We ran r2SCAN+rVV10 on CsRbNaSb (P-3m1) and found that its electron mass (in the ab plane) is 0.17 m_e and its electron mass (along c) is 0.24 m_e.

When Tl2TmYSe4 (P2/m) is calculated with r2SCAN+rVV10, the electron mass (at 2° from the normal to the ab plane) is 0.81 m_e, the electron mass (at 2° from a) is 0.96 m_e and the electron mass (along b) is 1.1 m_e.

We ran r2SCAN on Sr2CeCu2Se5 (C2/m) and found that its electron mass (along b) is 8.2 m_e.

When MnMoF6 (P-1) is calculated with r2SCAN+U, the electron mass (along [1−1−1]) is 9.1 m_e.